First-principles data

* Ba2 F2 S1 (P$\bar{3}$m1): PET-MAD-S 1.6+D3(BJ) (machine-learned potential) (remark: without LO-TO splitting) ω$_{max}$(Γ) 277 cm-1